RPBE//rev-vdW-DF2 predicts that SiHCl3* → SiHCl2* + Cl* on Ni/Si-terminated NiSi(111) with 1.7 preadsorbed CH2CHCH2 per nm² (slab cell with a surface area of 1.16 nm²) (remark: any barrier to entering the layer is left out; the saddle is mainly another motion than the bond's breaking) has an Ea,app (from the gas-phase reactant) of 0.89 eV.
r²SCAN gives As on N's site next to Ca on Ga's site in wurtzite GaN (space group P63mc) (charge +3) (remark: such values missed their lab check) a defect-induced change in the 1s binding energy of one nitrogen atom 1.6 Å from the center of the defect (initial-state model, relative to the perfect crystal) of 1.31 eV, a defect-induced change in the 1s binding energy of one nitrogen atom 1.8 Å from the center of the defect (initial-state model, relative to the perfect crystal) of 2.02 eV, a defect-induced change in the 1s binding energy of one nitrogen atom 2.3 Å from the center of the defect (initial-state model, relative to the perfect crystal) of -0.05 eV, a defect-induced change in the 1s binding energy of one nitrogen atom 3.5 Å from the center of the defect (initial-state model, relative to the perfect crystal) of 1.68 eV, an initial-state N 1s BE shift vs. pristine bulk (one atom at 3.6 Å from the defect center, lower-valued of 2 distinct environments there) of 1.32 eV and an initial-state chemical shift of the nitrogen 1s binding energy, referenced to the perfect lattice, for the atom with the higher value of 2 distinct kinds lying 3.6 Å from the centre of the defect of 1.48 eV.
ωB97X-D3(BJ) gives the reactant complex of the gas-phase oxidative addition Ru(CH3)Cp(CO) + CH3OH → RuH(CH3O)(CH3)Cp(CO) (total electron spin 0) an entropy minus the summed entropies of the isolated reactants, all at 1 bar and 298 K of -169.1 J/(mol K) and a Hirshfeld charge of the first reactant fragment of -0.17 e.
HSE06 predicts that Cl on the O site next to Si on the Zr site in m-zirconium(IV) oxide (charge 0, spin 1/2, on the O site with 3 Zr at a mean 2.09 Å, about C1 symmetry, nucleus: Zr with 6 O at 2.11 to 2.30 Å and 1 Cl at 2.54 Å, with the most spin) (remark: hardly checked against measurements for such a metal; this charge is never the stable one; the orbital term is left out, and may be large; the isotropic part lacks core polarization) has an anisotropic component (A∥ − A_iso)/2 of the ⁹¹Zr hyperfine tensor of -11.0 MHz.
HSE06 predicts that Li on the Ga site next to interstitial H in β-gallium sesquioxide (space group No. 12) (Ga site type: 4 × O at mean 1.84 Å, spin polarization 1 μB at q = 0 and 0 μB at q = -1) has a (−/0) thermodynamic transition level above the valence band edge of 1.34 eV and a (−/0) thermodynamic transition level below the conduction band edge of 2.87 eV.
r2SCAN-D4//ωB97X-D3(BJ) predicts that the gas-phase dissociative electron attachment e⁻ + ScCl2(NiPr2) → ScCl(NiPr2) + Cl⁻ (remark: not checked against measurements) has a thermodynamic threshold (T = 0 K) of 1.80 eV.
r²SCAN predicts that Li on the Si site in 3C-carborundum (charge state -1, 2 unpaired electrons) (remark: rough, as its electronic state depends on the k-points) has a Li displacement from the ideal lattice site of 0.07 Å.
LAK on r2SCAN geometries predicts that a Zn atom (bonded to 5 O; 3.51 Å from the defect) at an O vacancy holding one H (charge -1; as H on metal; the missing O was bonded to 2 Ga and 1 Zn; nearest metals Ga at 1.5 Å, Ga at 1.5 Å, Zn at 2.1 Å, Zn at 3.5 Å and Zn at 3.6 Å) in amorphous In-Ga-Zn-O (In:Ga:Zn = 1:4:1) (remark: such values missed their lab check; a learned potential made the glass; metals trap two of the electrons, and in HSE06 such forms are almost never as stable as charge +1) has a nuclear quadrupole coupling constant C_Q of ⁶⁷Zn of 22.7 MHz.
TASK on r2SCAN+rVV10 geometries gives a metal-ferroelectric-metal stack of (111)-oriented Pca2_1 Hf0.5Zr0.5O2 and Ir(111) electrodes at zero bias (6 cation planes thick, ordered alloy, fcc Ir strained to fit the film, abrupt single-domain model, polarization counted from cubic fluorite, with 1 O added for each outermost cation at its top interface) (remark: not checked against measurements; such voltages were far off in lab checks, mostly with the wrong sign) a built-in voltage Vbi (top minus bottom electron barrier, D = 0) of 1.11 V.
LAK on r2SCAN geometries gives Ga_Mg-doped MgZnO2 (Pmc2_1, 3.12% of Mg sites, 6.6×10^20 cm^-3) (atomically ordered alloy, neutral dopants on a regular lattice, r2SCAN cell of the dopant-free crystal, SOC off) (remark: not checked against measurements) a rigid-band EF − E_CBM of the pure host at equal electron concentration of 0.740 eV and a rigid-band density of states at the Fermi level of the undoped host at the same electron concentration of 1.6e+21 per eV per cm³.
HSE06-D3(BJ)//r2SCAN+rVV10 predicts that the etch reaction ZnF2(s) + 2 Hdmae(g) → Zn(dmae)2(g) + 2 HF(g) (dmae = 2-dimethylaminoethoxide) of periodic bulk crystal of ZnF2 (space group P42/mnm) (remark: only r2SCAN+rVV10 has a lab check's verdict) has a total reaction energy per atom removed of 2.24 eV.
RPBE on rescaled r2SCAN geometries predicts that N bound to the Nb vacancy in NbC (columbium carbide) (space group No. 225) (N coordinated to 5 Nb, host C in off-lattice positions, vacancy formation energy included, N referenced to N2 gas and removed Nb to elemental Nb) (remark: not checked against measurements; the defect's cell may have distorted, which slightly raises its energy) has a solution energy without ZPE correction of 4.66 eV and an E_sol incl. r2SCAN ZPE of 4.67 eV.